DFT results

r²SCAN run on TaCoCuAl (space group F-43m) finished: R(450 nm) = 45 %, R(550 nm) = 55 %, R(633 nm) = 55 %, R(650 nm) = 54 %
r²SCAN run on Pt4Cd3Al (space group P4/mmm) finished: R(450 nm) = 50 %, R(550 nm) = 55 %, R(633 nm) = 60 %, R(650 nm) = 61 %
r²SCAN run on LaScAu4Al2 (space group R-3m) finished: R(450 nm) = 48 %, R(550 nm) = 55 %, R(633 nm) = 66 %, R(650 nm) = 67 %
r²SCAN run on La3Pt4In4 (space group Immm) finished: R(450 nm) = 50 %, R(550 nm) = 45 %, R(633 nm) = 47 %, R(650 nm) = 47 %
r²SCAN run on Pd6GeAs2 (space group P-62m) finished: R(450 nm) = 53 %, R(550 nm) = 58 %, R(633 nm) = 59 %, R(650 nm) = 58 %
r²SCAN run on CoIrGaAl (space group P4mm) finished: R(450 nm) = 40 %, R(550 nm) = 44 %, R(633 nm) = 47 %, R(650 nm) = 48 %
r²SCAN run on Ti2CrPtN (space group P4/mmm) finished: R(450 nm) = 49 %, R(550 nm) = 50 %, R(633 nm) = 50 %, R(650 nm) = 49 %
r²SCAN run on CuGaAl6 (space group P4/mmm) finished: R(450 nm) = 85 %, R(550 nm) = 84 %, R(633 nm) = 82 %, R(650 nm) = 81 %
r²SCAN run on YAg5Ga7 (space group Imm2) finished: R(450 nm) = 67 %, R(550 nm) = 68 %, R(633 nm) = 70 %, R(650 nm) = 71 %
r2SCAN+U run on BaMo2(PO4)3 (space group R-3c) finished: R(450 nm) = 7 %, R(550 nm) = 8 %, R(633 nm) = 7 %, R(650 nm) = 7 %
r²SCAN run on LaPd2Sb2 (space group P4/nmm) finished: R(450 nm) = 46 %, R(550 nm) = 49 %, R(633 nm) = 49 %, R(650 nm) = 49 %
r²SCAN run on Mg2PdAu (space group P4/mmm) finished: R(450 nm) = 68 %, R(550 nm) = 74 %, R(633 nm) = 82 %, R(650 nm) = 83 %
r²SCAN run on Sr2Au5Zn5 (space group Pmmm) finished: R(450 nm) = 65 %, R(550 nm) = 72 %, R(633 nm) = 74 %, R(650 nm) = 75 %
r2SCAN+rVV10 run on SrSn2P2 (space group R-3m) finished: R(450 nm) = 48 %, R(550 nm) = 43 %, R(633 nm) = 42 %, R(650 nm) = 43 %
r²SCAN run on Co7NiSi16 (space group Fm-3m) finished: R(450 nm) = 37 %, R(550 nm) = 27 %, R(633 nm) = 22 %, R(650 nm) = 23 %
r²SCAN run on Y3Mg2Ir2PdZn (space group Amm2) finished: R(450 nm) = 55 %, R(550 nm) = 54 %, R(633 nm) = 60 %, R(650 nm) = 62 %